r2SCAN meta-GGA predicts that CaYAuSe3 (Cmcm) has a 4d orbital population per Y atom (occupied states) of 1.9, a 5d orbital population per Au atom (occupied states) of 9.6, a mean energy of the filled gold 5d states measured from the valence band edge of -4.08 eV, a 4p orbital population per Se atom (occupied states) of 4.9 and a mean energy of the filled selenium 4p states measured from the valence band edge of -2.76 eV. r2SCAN+U predicts that CsFeP2O7 (P21/c) has a density of states effective mass for electrons of 18 m_0, a N_c at 300 K of 1.9e+21 per cm³, a ΔE to next CB (same spin) of 0.00 eV, an effective mass (holes) of 12 m_0, a m*_DOS,h of 8.7 m_0 and an effective density of states in the valence band at 300 K of 6.4e+20 per cm³. r2SCAN meta-GGA gives BaSr2Y2Cu2PtO10 (Cm) an E_f of -2.42 eV atom⁻¹. r2SCAN meta-GGA gives Ag3Zr3S8 (R-3m) a shortest Ag–S bond length of 2.49 Å and a shortest Zr–S bond length of 2.56 Å. HSE06 hybrid DFT gives YbThGe2O7 (C2) a calculated energy band gap of 0.91 eV. r2SCAN meta-GGA predicts that Fe3Ir3Si2 (R3m) has a plasma energy of 4.09 eV, a root mean square (RMS) electron velocity on the Fermi surface of 4.02 ×10⁵ m/s, a ρλ of 17.0 ×10⁻¹⁶ Ω m², a minimum plasma frequency of 3.43 eV, a largest principal value of ω_p of 4.39 eV and a best-axis ρλ of 14.8 ×10⁻¹⁶ Ω m². r2SCAN meta-GGA predicts that La3AgGa (Cmcm) has a mean La Bader volume of 28.8 Å3, a mean Ag Bader volume of 30.2 Å3 and a mean Ga Bader volume of 32.0 Å3. r2SCAN meta-GGA predicts that Y2FeCoGe2C (Cm) has a mean Y Bader volume of 15.0 Å3, a mean Fe Bader volume of 13.2 Å3, a mean Co Bader volume of 13.7 Å3, a mean Ge Bader volume of 21.7 Å3 and a mean C Bader volume of 13.5 Å3.